PBEsol gives the band of the Si-H stretch of SiH2 bonded to two Si (2 modes per cell) at the reacting site before the step Si2H5* → SiH* + SiH4(g) (at two bonded surface atoms (Si-Si2H5 and Si-H)) on otherwise H-terminated Si(110) (supercell cross-section 1.3 nm²) (remark: not checked against measurements; rough, from few k-points) an infrared intensity (per cell, summed over both in-plane directions) of 170 km/mol.
PBEsol gives the band of the antisymmetric Si-Cl stretch of Cl bonded to Si (one mode per cell) at the reacting site before the step O-SiHCl2* + H2O → O-SiHCl(OH)* + HCl (earlier: SiHCl3 binds at O-H and loses Cl as HCl) on amorphous SiO2 with 4.1 OH per nm² (1.5 nm² cell) (remark: not checked against measurements; one small patch, and a learned potential made the glass; less sure, as it couples to atoms that were held) an infrared intensity (per cell, field normal to the surface) of 23 km/mol.